formula  space group  case  method  remark  result
IrAl  Pm-3m  sodium diffusing by the vacancy mechanism, occupying the Al lattice site, associated with a missing Al atom  PBEsol on r2SCAN geometries  not checked against measurements; an upper bound; activation energies built on it missed their lab check  barrier to long-range 3D migration 2.44 eV; energy of the highest solute–vacancy exchange transition state above the lowest-energy solute–vacancy pair 2.34 eV
a-Ga-Zn-O (cation ratio Ga:Zn = 1:5)  -  O atom (of a hydroxyl; neighbours Zn at 1.99 Å (which has 4 O), Zn at 1.99 Å (4 O), Zn at 2.03 Å (4 O); H at 0.966 Å; 0.97 Å from the defect) at an O vacancy holding two H (charge +2; as one H on metal and a hydroxyl; the missing O was bonded to 2 Ga and 1 Zn; nearest metals Ga at 1.7 Å, Zn at 2.0 Å, Ga at 2.9 Å, Zn at 3.0 Å and Ga at 3.3 Å)  LAK on r2SCAN geometries  such values missed their lab check; a learned potential made the glass  nuclear quadrupole coupling constant C_Q of ¹⁷O -6.58 MHz; asymmetry parameter η of the electric field gradient tensor 0.08
ordered Hf0.5Zr0.5O2  Pc  silicon-vacancy pair (Si_Hf–V_O), polar orthorhombic phase, Hf and Zr in alternate (001) planes, charge +1, spin 1/2, on the O site with 2 Hf and 2 Zr at a mean 2.19 Å, about C1 symmetry, nucleus: Zr with 6 O at 2.04 to 2.26 Å, 3.49 Å from the atom with the most spin  PBEsol on HSE06 geometries  hardly checked against measurements for such a metal; this charge is never the stable one; much of the isotropic part may be the PAW potential's error; the isotropic part is numerically unsure by about 3 MHz; the orbital term is left out, and may be large; the isotropic part lacks core polarization  ⁹¹Zr Fermi contact term A_iso -50.1 MHz
Ru  P63/mmc  C-N pair (interstitial C and interstitial N), 96-site supercell  r2SCAN  -  C–N interatomic distance (most energetically favourable geometry identified) 4.29 Å
clean (10-10)-oriented AlN surface  -  surface Al atom (bonded to 3 N, and to C of the adsorbate; level with the adsorbate-free surface's top heavy atom) beside intact adsorbed CF2, areal coverage of 1.08 per square nanometer  r2SCAN ΔSCF on r2SCAN+rVV10 geometries  its lab check passed, but had no case like this; its calibration, in a metal, may not carry over; at best metastable, as a reacted form is lower  EB(Al 2p3/2) (adsorbate-free surface E_vac = 0, calibrated to one experimental line) 77.52 eV
hydroxylated α-quartz SiO2(0001) (9.7 geminal silanols/nm²)  -  ordered monolayer of the silanetriol C11H27NO3Si (O-H* + R-Si(OH)3 → O-Si(OH)2R* + H2O, R = 11-aminoundecyl), packing density 3.25 molecules/nm², 2 per supercell  r2SCAN+rVV10 on rev-vdW-DF2 geometries  this kind of calculation missed its lab check; such changes were mostly too negative; the silanes aren't cross-linked  ΔWF upon coating (vacuum-level offset, band bending not included) 0.37 eV
aminated (001)-oriented monoclinic HfO2 with surface densities of 3.8 nm⁻² for bridging NH2 and 3.8 nm⁻² for bridging OH  -  surface Hf atom (bonded to 5 O, and to O of the adsorbate; 1.2 Å below the adsorbate-free surface's top heavy atom) beside reacted O3 (split into HO2 (with H from the slab, on Hf) and H2NO (with NH2 from the slab, with no bond to the surface)), areal coverage of 0.95 per square nanometer  PBEsol ΔSCF on r2SCAN+rVV10 geometries  its lab check passed, but had no case like this; the surface is metastable, as it has a lower form; other products may be lower; less sure for a transition metal in a compound  Hf 4f7/2 binding energy shift relative to the substrate peak -0.11 eV
β-Si3N4(10-10) with 4.5 NH2 and 4.5 NH per nm²  -  etch step (*N)2SiF2 + HCl(g) → (*N)SiClF2 + *NH (HCl breaking the Si-N back bond; once the site has reacted with 1 HF), 1.32 nm² cell  r2SCAN+rVV10  a proton is already shared or passed in the adsorbed state  zero-point energy term in the adsorption energy of the pre-reaction complex 0.17 eV
clean (010)-oriented NiSi surface (Pnma convention, b shorter than a and c)  -  surface Ni atom (bonded to 6 Si, and to Nb of the adsorbate; 1.3 Å below the adsorbate-free surface's top heavy atom; one of 2 alike) beside reacted NbCl5 (split into Cl3Nb (on Ni and Si), Cl (on Si) and Cl (on Ni and Si)), areal coverage of 0.89 per square nanometer  PBEsol ΔSCF on r2SCAN+rVV10 geometries  its lab check passed, but had no case like this; the thin slab distorts; the surface is metastable, as it has a lower form; other products may be lower  Ni 2p3/2 binding energy shift relative to the substrate peak -0.56 eV
m-zirconium(IV) oxide  -  carbon-chlorine pair (C_O–Cl_O), charge 0, spin 1/2, on the O site with 4 Zr at a mean 2.21 Å and the O site with 3 Zr at a mean 2.09 Å, about C1 symmetry, nucleus: Cl with 3 Zr at 2.43 to 2.58 Å, 1 C at 2.49 Å and 3 O at 2.67 to 2.78 Å, part of the defect, 2.49 Å from the atom with the most spin  DD-PBE0 on HSE06 geometries  this charge is never the stable one  ³⁵Cl quadrupole coupling constant 13.0 MHz; Voronoi atomic spin population ρ 0.095 electrons
cyclo-CH2CH2CH2CHCHCH_ads at the Ir(100) surface  -  -  RPBE//rev-vdW-DF2  the same calculation in rev-vdW-DF2 missed its lab check  ΔE_form (ref. CH4(g) and H2(g)) 5.81 eV
InGaZnO4  -  recoiling O atom, layered, Ga/Zn-ordered structure, axes b < a < c, bonded to 2 Ga and 2 Zn, 182-atom cell at 0 K, kicked about 3° off [-100], 58° from pointing at a bonded neighbour, on a line that passes 0.5 Å from the Ga atom 3.9 Å ahead  r2SCAN molecular dynamics  this method missed its lab check in oxides; may be off, as a trajectory didn't conserve energy well; from the kinematics of one head-on collision with a free atom  minimum xenon ion kinetic energy to reach the recoil threshold for any stable defect 61.2 eV; knock-on threshold Eth (incident electron energy, any stable defect) 151 keV
gas-phase oxidative addition RhCp(CO) + SiHCl3 → RhH(SiCl3)Cp(CO)  -  -  ωB97X-D3(BJ)  -  Rh Hirshfeld charge (product) 0.24 e
an extra Zn atom in amorphous SiOCN with 11% H  -  charge 0, mean over cells  r2SCAN+rVV10 on r2SCAN geometries  not checked against measurements; the glass is a bond-switching model; a lower path may be missing; an electronic state is unsure  energy barrier to migrate 10 Å from the most stable site 2.69 eV
clean Ge(100)-p(2×2) surface with asymmetric dimers  -  Cl atom (bonded to Ge of the surface) of reacted PCl3 (split into Cl2P (on Ge) and Cl (on Ge)), areal coverage of 0.78 per square nanometer  PBEsol ΔSCF on r2SCAN+rVV10 geometries  not checked against measurements; other products may be lower  Cl 2p3/2 BE shift (reference: Cl attached to P in PCl3 vapor) -3.30 eV
zircon-type hafnium(IV) silicate  -  tungsten-on-silicon substitution (W_Si)  DD-RSH-CAM  -  nearest-neighbor W-O distance (charge state +2) 1.73 Å; off-center displacement of W (charge state +2) 0.00 Å; nearest-neighbor W-O distance (charge state +1) 1.79 Å; off-center displacement of W (charge state +1) 0.00 Å; nearest-neighbor W-O distance (charge state 0) 1.83 Å; off-center displacement of W (charge state 0) 0.04 Å
molybdenum  Im-3m  Re randomly substituted for Mo, N_defects/N_sites = 6.0/100  LDA on PBEsol geometries  -  Fermi-level DOS per atom 0.67 states/(eV atom)
a-CoSi  -  melt-quenched, FM starting moments, ions held fixed, spin-resolved conductivities summed  r2SCAN + Kubo-Greenwood on PBEsol geometries  the same calculation in PBEsol missed its lab check on glasses; spin mixing could raise it; the true value may be far higher, owing to localization; this functional tends to overestimate metals' moments; a learned potential made the glass  residual electrical resistivity ρ_res 363 μΩ cm
the gas-phase dissociative ionization e⁻ + Ti(OMe)4(SMe2) → Ti(OMe)3(SMe2) + OCH3⁺ (rearranged) + 2 e⁻  -  -  r2SCAN-D4//ωB97X-D3(BJ)  not checked against measurements  minimum energy thermochemically required for the reaction at 0 K 11.51 eV
the gas-phase dissociative ionization e⁻ + ScCp2(SiH3) → ScCp(SiH3) + Cp⁺ + 2 e⁻  -  -  PBE0-D3(BJ)//ωB97X-D3(BJ)  not checked against measurements  minimum energy thermochemically required for the reaction at 0 K 12.62 eV
wolfram  Pm-3n  zinc interstitial (Zn_i)  r2SCAN  -  q_Bader(Zn) -0.63 e; Zn magnetic moment 0 μ_B; Ω_rel 17.5 Å3; minimum Zn-W distance 2.27 Å
aqueous oxidation of the Si-Si bond of SiH-Si at a corner of a ten-atom cage cut from silicon and capped with H, as on a (111) face (a cluster model of silicon) by H2SO5  -  +3 explicit H2O, [preassociated etchant] = 1 M, one-step oxidation  r2SCAN-D4/SMD//B3LYP-D4  this method missed its lab check; the change with temperature is unreliable  log10 of the pseudo-first-order Eyring rate constant per bond in s⁻¹ at 80 °C and 1 mol/L preassociated etchant -2.9; log10 of the pseudo-first-order Eyring rate constant per bond in s⁻¹ at 130 °C and 1 mol/L preassociated etchant -2.1
reactant complex of the gas-phase abstraction Ir(acac)3 + CH3 → Ir(CH3C(O)CHC(CH2)O)(acac)2 + CH4  -  doublet; acac: acetylacetonate  ωB97X-D3(BJ)  -  C-H bond length (bond that breaks during the reaction) 1.10 Å; MBO(C–H) for the bond broken during the reaction 0.95; d(C–H) for the bond formed by the reaction 2.97 Å; Mayer bond index of the C-H bond that the reaction creates 0.00
amorphous In-Zn oxide (In:Zn = 5:1)  -  In atom (bonded to 5 O; 3.76 Å from the defect) at an O vacancy (charge 0; the missing O was bonded to 4 In; nearest metals In at 1.9 Å, In at 2.3 Å, In at 2.5 Å, In at 2.7 Å and Zn at 3.1 Å)  r2SCAN  such values missed their lab check, which had only other elements; a learned potential made the glass; it may ionize in a larger cell  C_Q (e²qQ/h) of ¹¹⁵In -116 MHz; asymmetry parameter η of the electric field gradient tensor 0.30